Calculated properties

Compound	Space group	Case	Theory	Remark	Result
tantalum nitride	Fm-3m	freestanding 0.88-nm-thick (100)-oriented thin film, 4-layer slab at 300 K, current in the [011] direction	PBEsol on rescaled r²SCAN geometries	not checked against measurements	ballistic conductance per width (Fermi level shifted by -0.2 eV) 16.8 G₀/nm; ballistic conductance per width (Fermi level shifted by -0.1 eV) 16.9 G₀/nm; ballistic conductance per width (Fermi level shifted by +0.1 eV) 17.2 G₀/nm; ballistic conductance per width (Fermi level shifted by +0.2 eV) 17.6 G₀/nm
rhodium silicide	Pnma	freestanding 0.77-nm-thick (010)-oriented thin film, 5-layer slab at 300 K, current in the [100] direction	RPBE on rescaled r²SCAN geometries	not checked against measurements; functionals differ widely on its moments	ballistic conductance per width 3.08 G₀/nm; ballistic conductance per cross-sectional area 0.306 ×10¹⁵ S/m²; ratio to the bulk's ballistic conductance per area 2.65; ratio to the bulk's conductivity (at the same constant relaxation time) 3.66
titanium disilicide	Cmcm	freestanding 1.78-nm-thick (001)-oriented thin film, 10-layer slab at 300 K, current in the [1-10] direction	DFT (r2SCAN)	not checked against measurements	ballistic conductance per width (Fermi level shifted by -0.2 eV) 5.60 G₀/nm; ballistic conductance per width (Fermi level shifted by -0.1 eV) 4.28 G₀/nm; ballistic conductance per width (Fermi level shifted by +0.1 eV) 2.60 G₀/nm; ballistic conductance per width (Fermi level shifted by +0.2 eV) 3.20 G₀/nm
rhenium	P63/mmc	freestanding 0.45-nm-thick (0001)-oriented thin film, 2-layer slab at 300 K, current in the [11-20] direction	RPBE on rescaled r²SCAN geometries	not checked against measurements	ballistic conductance per width 8.54 G₀/nm; ballistic conductance per cross-sectional area 1.47 ×10¹⁵ S/m²; ratio to the bulk's ballistic conductance per area 1.33; ratio to the bulk's conductivity (at the same constant relaxation time) 1.23